| compound | system | method | remark | gallium-69 hyperfine parameter along the principal axis of weakest coupling [MHz] | gallium-69 hyperfine parameter along the principal axis of second-strongest coupling [MHz] | ⁶⁹Ga A-tensor eigenvalue of largest magnitude [MHz] |
|---|---|---|---|---|---|---|
| monoclinic gallium oxide | N_O center, charge 0, spin 1/2, on the O site with 3 Ga at a mean 1.87 Å, about Cs symmetry, nucleus: Ga with 6 O at 1.94 to 2.09 Å, 3.47 Å from the atom with the most spin | hybrid DFT (HSE06) | the isotropic part lacks core polarization | -4.08 | -5.19 | -5.19 |